First-principles data

Task: estimate the PET-OMat-S (machine-learned potential) result for Fe3Ir (P4/mmm) ((001) biaxial strain, ε = +1.2%).
Answer: elastic strain energy 2.692 meV atom⁻¹ and average in-plane stress (tensile positive) 2.800 GPa

Q: What does GGA-PBEsol give for Sn4Ge10SiC (P1) (-2.25% biaxial strain in the (001) plane)?
A: The elastic strain energy is 9.279 meV atom⁻¹ and the average in-plane stress (tensile positive) is -2.859 GPa.

Q: What does GGA-PBEsol give for hexagonal diamond silicon (applied [0001]–[1-100] shear of +1.5%)?
A: The elastic strain energy is 0.663 meV atom⁻¹ and the shear stress is 0.705 GPa.

Task: estimate the GGA-PBEsol result for Ba2ZnF6 (I4/mmm) ((110) biaxial strain, ε = -1%).
Answer: elastic strain energy 1.084 meV atom⁻¹ and average in-plane stress (tensile positive) -0.848 GPa

Q: What does vdW-DF-C09 give for Cd5S4Se (I4/m) (+2% uniaxial strain along [001])?
A: The elastic strain energy is 3.154 meV atom⁻¹ and the uniaxial stress (tension positive) is 2.426 GPa.

Task: estimate the MACE-MPA-0 (machine-learned potential) result for Cu2HgSiO4 (Pmn21) (-2.25% uniaxial strain along [010], other dimensions held).
Answer: elastic strain energy 1.606 meV atom⁻¹ and uniaxial stress (tension positive) -1.885 GPa

Q: What does PET-OMat-S+D3(BJ) (machine-learned potential) give for Mg2AlSbN4 (Pmn21) (-1.5% strain applied along the [001] axis)?
A: The elastic strain energy is 1.782 meV atom⁻¹ and the uniaxial stress (tension positive) is -2.887 GPa.

Q: What does MACE-MPA-0 (machine-learned potential) give for LaMnNP (P4/nmm) ((001) biaxial strain, ε = -1.5%)?
A: The elastic strain energy is 5.158 meV atom⁻¹ and the average in-plane stress (tensile positive) is -3.902 GPa.

Q: What does PET-OMAD-S (machine-learned potential) give for Sr4Au3Sb (I4/mmm) ((001) biaxial strain, ε = -2%)?
A: The elastic strain energy is 5.500 meV atom⁻¹ and the average in-plane stress (tensile positive) is -1.585 GPa.

Q: What does r²SCAN give for In3AlP2Sb2 (Amm2) (+1% uniaxial strain along [100])?
A: The elastic strain energy is 0.704 meV atom⁻¹ and the uniaxial stress (tension positive) is 0.794 GPa.

Task: estimate the r²SCAN result for Cu2HgTiS4 (I-42m) (+0.75% strain applied along the [100] axis).
Answer: elastic strain energy 0.116 meV atom⁻¹ and uniaxial stress (tension positive) 0.293 GPa

Q: What does DFT-LDA give for ordered In0.875Ga0.125Sb (P-4m2) (+1.6% axial strain along [110] at fixed cross-section)?
A: The elastic strain energy is 1.701 meV atom⁻¹ and the uniaxial stress (tension positive) is 1.044 GPa.

Q: What does GGA-PBEsol give for Zr3GeO8 (I-42m) (+1.6% strain applied along the [001] axis)?
A: The elastic strain energy is 2.315 meV atom⁻¹ and the uniaxial stress (tension positive) is 4.433 GPa.

Task: estimate the PET-OMat-S (machine-learned potential) result for CoPtCu5 (Cm) (-1% biaxial strain in the (001) plane).
Answer: elastic strain energy 1.876 meV atom⁻¹ and average in-plane stress (tensile positive) -2.426 GPa

Q: What does PET-OMat-S (machine-learned potential) give for Ti7Ni6 (R-3m) ((0001) biaxial strain, ε = -0.75%)?
A: The elastic strain energy is 1.471 meV atom⁻¹ and the average in-plane stress (tensile positive) is -2.324 GPa.

Q: What does mBEEF give for Ba2ZrS2Te2 (I4/mmm) (+3% axial strain along [001] at fixed cross-section)?
A: The elastic strain energy is 4.557 meV atom⁻¹ and the uniaxial stress (tension positive) is 1.512 GPa.

Q: What does SevenNet-l3i5 (machine-learned potential) give for Li9BiSb2 (Immm) ((001)-plane biaxial strain: +1.5%, cell clamped out of plane)?
A: The elastic strain energy is 2.212 meV atom⁻¹ and the average in-plane stress (tensile positive) is 1.258 GPa.

Task: estimate the GGA-PBEsol result for Cd2HgZnTe4 (Cm) (applied [001]–[010] shear of +3%).
Answer: elastic strain energy 1.644 meV atom⁻¹ and shear stress 0.537 GPa

Task: estimate the HSE result for TiRuRhAl (F-43m) (-1.2% biaxial strain in the (110) plane).
Answer: elastic strain energy 6.865 meV atom⁻¹ and average in-plane stress (tensile positive) -6.196 GPa

Task: estimate the PET-MAD-S 1.6 (machine-learned potential) result for WTiO4 (I41md) ((001)-plane biaxial strain: +2.4%, cell clamped out of plane).
Answer: elastic strain energy 20.61 meV atom⁻¹ and average in-plane stress (tensile positive) 11.95 GPa

Task: estimate the PET-MAD-S 1.6+D3(BJ) (machine-learned potential) result for laitakarite (Bi4Se3) (+2.4% axial strain along [11-20] at fixed cross-section).
Answer: elastic strain energy 3.529 meV atom⁻¹ and uniaxial stress (tension positive) 1.488 GPa

Q: What does r²SCAN give for TaNiGa (Cmcm) ((010)-plane biaxial strain: -3%, cell clamped out of plane) (remark: doubtful)?
A: The elastic strain energy is 36.09 meV atom⁻¹.

Q: What does GGA-PBEsol give for 3R-copper indium oxide (applied [1-100]–[11-20] shear of +4.5%)?
A: The elastic strain energy is 4.322 meV atom⁻¹ and the shear stress is 2.254 GPa.

Task: estimate the PET-OMAD-S (machine-learned potential) result for TaW3 (Immm) ((100) biaxial strain, ε = +3%).
Answer: elastic strain energy 35.48 meV atom⁻¹ and average in-plane stress (tensile positive) 11.90 GPa

Q: What does r²SCAN give for CdZnSSe (P63mc) ((10-10) biaxial strain, ε = +2%)?
A: The elastic strain energy is 5.720 meV atom⁻¹ and the average in-plane stress (tensile positive) is 1.994 GPa.

Q: What does PET-OMAD-S (machine-learned potential) give for AgIn2F7 (R-3m) (-2.25% strain applied along the [0001] axis)?
A: The elastic strain energy is 2.470 meV atom⁻¹ and the uniaxial stress (tension positive) is -2.651 GPa.

Task: estimate the PET-OMAD-S (machine-learned potential) result for cesium bismuth telluride (CsBi4Te6) (C2/m) ((100) biaxial strain, ε = -1%).
Answer: elastic strain energy 1.399 meV atom⁻¹ and average in-plane stress (tensile positive) -0.611 GPa

Q: What does GGA-PBEsol give for Ga4AlInN6 (Cmmm) (+0.8% strain applied along the [001] axis)?
A: The elastic strain energy is 0.469 meV atom⁻¹ and the uniaxial stress (tension positive) is 1.878 GPa.

Task: estimate the SevenNet-0 (machine-learned potential) result for Zr2Nb2Ge3 (C2/m) (+1.5% biaxial strain in the (001) plane).
Answer: elastic strain energy 3.791 meV atom⁻¹ and average in-plane stress (tensile positive) 2.151 GPa

Task: estimate the SevenNet-0 (machine-learned potential) result for ScPt2Ga7 (I4/mmm) (+1.2% biaxial strain in the (110) plane).
Answer: elastic strain energy 0.692 meV atom⁻¹ and average in-plane stress (tensile positive) 0.463 GPa

Task: estimate the GFN1-xTB (tight binding) result for α-bismuth telluride (+2.4% strain applied along the [0001] axis).
Answer: elastic strain energy 1.452 meV atom⁻¹ and uniaxial stress (tension positive) 0.653 GPa

Task: estimate the r²SCAN+D3(BJ) result for bismuth selenoiodide (BiSeI) (P21/m) ((100) biaxial strain, ε = +0.5%).
Answer: elastic strain energy 0.213 meV atom⁻¹ and average in-plane stress (tensile positive) 0.197 GPa